Calculated properties

Q: What does LDA give for GeSi3 in P3m1?
A: The mean atomic volume is 20.0 Å3/atom.

Task: estimate the PET-OMat-S (machine-learned potential) result for tetragonal SrHfO3 in I4/mcm (+1.5% uniaxial strain along [100]).
Answer: mean atomic volume 14.0 Å3/atom

Q: What does PBE+D3(BJ) give for monoclinic indium(II) selenide in No. 12 (+2.25% axial strain in the [010] direction)?
A: The mean atomic volume is 26.0 Å3/atom.

Task: estimate the LDA result for GeSb₂S₂Te₂ in No. 160 (+3% (0001) biaxial strain).
Answer: mean atomic volume 26.0 Å3/atom